First-principles data

Cd3Hg2SeTe4 (100) surface (#119), film thickness 4.6 Å / DFT-r2SCAN (remark: doubtful: it includes the strain energy of another functional's geometry) / surface energy: 0.20 J/m²